DFT results

r²SCAN run on low-density amorphous InGaZnO4 (4.75 g/cm³), O atom (neighbours Ga at 1.78 Å (which has 4 O), Ga at 1.79 Å (3 O); 2.83 Å from the defect) at interstitial H (charge -1; as H on metal; nearest metals Ga at 1.6 Å, Ga at 3.3 Å, Zn at 3.5 Å, Zn at 3.5 Å and Ga at 3.6 Å) (remark: such values missed their lab check; a learned potential made the glass; usually not the lowest form at this charge; includes a lasting rearrangement of the glass; the sign means little, as η is near 1) finished: ¹⁷O QCC (C_Q) = 5.11 MHz, quadrupolar asymmetry = 0.93